formula & system & method & remark & ⁶⁷Zn quadrupolar coupling constant C_Q [MHz] & quadrupolar asymmetry parameter η$_Q$ \\
\hline
amorphous InGaZnO4 (cooled at 270 K/ps) & Zn atom (bonded to 5 O; to 6 O without the defect; 3.54 Å from the defect) at interstitial H (charge -1; as H on metal; nearest metals Zn at 1.6 Å, Ga at 2.4 Å, Ga at 2.6 Å, Zn at 3.3 Å and Zn at 3.4 Å) & r2SCAN & such values missed their lab check; a learned potential made the glass; usually not the lowest form at this charge; includes a lasting rearrangement of the glass & 13.1 & 0.65 \\